Simulation summary

Crystal & Space group & System & Method & net spin magnetic moment per cell [μ_B] & Maximum local spin moment [μ_B] \\
\hline
ordered Mg$_{0.5}$Zn$_{0.5}$O & P3m1, trigonal & P-on-O substitution (next to 3 Mg and 1 Zn), site fraction 1/18 & LDA & 1 & 0.777 \\